DFT results

## ZrTaC2 [#166]
r²SCAN results
electronic density of states near the Fermi level (within about 0.4 eV): 0.268 states/eV per atom

## AuAlTe2 [#156]
PET-OMat-S (machine-learned potential) results
compression modulus: 42 GPa

## MnP-type PtSi(100) slab, 11.2 Å film
PBEsol results
surface energy σ: 1.7 J m⁻²

## In3Al4P3As4 [#160], Si_{P} center (site 3 of 3), 1 in 12
SevenNet-l3i5+D3(BJ) (machine-learned potential) results
substitution energy E_sub: 1.5 eV

## B3 AlP(110) slab, 7.8 Å film
PBE+D3 results
ionisation energy: 5.8 eV

## ordered Mg0.25Zn0.75Sn0.5Si0.5O3 [#146]
rigid-ion Morse (force field) results
Debye temperature (elastic): 527.5 K

## CoPtGeSi [P21], (100) surface, 9.6 Å film
PET-OMat-S (machine-learned potential) results
surface energy σ: 0.7 J m⁻²

## HfSiO4(001) slab [#14], 10.0 Å film
HSE06@PBE results
ionisation energy: 7.2 eV

## SnPtS4 [#12], freestanding sheet, 1 layer
PET-MAD-S 1.6+D3(BJ) (machine-learned potential) results
formation enthalpy: -0.5 eV/atom

## K2PtSi2 [P-3m1], (11-20) surface, 5.7 Å film
revPBE results
ionisation energy: 2.8 eV

## RbFeCl3 [P63/mmc], (10-10) surface, 12.2 Å film
LDA results
magnetic moment per atom: 0.8 Bohr magnetons per atom

## Cd6S3SeTe2 [#156], I_{Te} center (site 1 of 2), 1 in 6
PBE results
lattice constant a: 4.390 Å
cell length c: 21.61 Å
average bond length at the dopant site (4 nearest neighbors): 3.075 Å
per-atom volume change ΔV/V0: 1.388 %

## Ge(001) slab [#63], 6.6 Å film, hydrogen-capped
PBEsol results
ionisation energy: 4.3 eV

## RuNiSi2 [#31]
HSE06 results
remark: doubtful
theoretical smallest direct gap: 0.494 eV

## CrPS4, freestanding sheet
HSE06 results
magnetic moment per atom: 0.5 Bohr magnetons per atom

## GeS, Sb_{S} center in a sheet, 25% Sb
PBE results
remark: doubtful
work function φ: 4.2 eV

## ordered Hf0.5Zr0.5S1.5Se0.5 [#156], Bi_{S} center (site 3 of 3), 1 in 12
LDA results
theoretical highest occupied to lowest unoccupied eigenvalue gap: 0.000 eV

## ordered Sn0.875Si0.125 [#215], Sb_{Si} center, 1 in 4
PBEsol results
substitution energy E_sub: -0.1 eV

## Sb2Se3 [#62], freestanding sheet, 1 layer
r2SCAN+D4 results
remark: doubtful: it includes the strain energy of another functional's geometry
formation enthalpy: -0.2 eV/atom

## AuCuSn8(010) slab [#21], 5.8 Å film
PBEsol results
remark: doubtful
electronic density of states near the Fermi level (within about 0.2 eV): 0.475 states/eV per atom

## AuZn [#194], neutral Vac_{Au} center, 32-atom cell, Au-rich
PET-OMAD-S (machine-learned potential) results
formation energy E_f: 1.3 eV

## 3C-SiC(110) slab, 12.4 Å film, hydrogen-capped
HSE06@PBE results
E_vac − E_CBM: 2.9 eV

## ordered Ge0.5Si0.5O2(100) slab [#65], 6.1 Å film
TPSS results
E_vac − E_CBM: 4.7 eV

## ordered Ta0.5Nb0.5C [#187]
SevenNet-l3i5 (machine-learned potential) results
compression modulus: 296 GPa